Simulation summary

r2SCAN predicts that the neutral Ru<sub>Al</sub> defect (site 2 of 3) in Ru<sub>2</sub>CoNi<sub>2</sub>Al<sub>3</sub> [R3m, No. 160] (32-atom host supercell) has a N(E) within ~0.4 eV of E<sub>F</sub> of 0.576 states/eV per atom, an electron spin polarization in an energy window around E<sub>F</sub> of -33.56 %, a total spin magnetic moment of the cell of 15.62 μB and a maximum site-projected spin moment of 2.171 μB.

TM predicts that a Cd<sub>6</sub>S<sub>2</sub>Se<sub>3</sub>Te(10-10) slab [P31m, No. 157] (12.9 Å thick) has a calculated bandgap of 1.54 eV.